First-principles data

PET-OMat-S+D3(BJ) (machine-learned potential) predicts that WMoGa$_{2}$O$_{8}$F$_{2}$ [P$\bar{4}$m2, #115] (+1.6% uniaxial strain along [100]) has a min. optical phonon freq. at Γ (imag. as negative) of 61.14 cm⁻¹. DFT (PBEsol) gives MgYCu2 [P63/mmc] a mean atomic volume of 18 Å³/atom.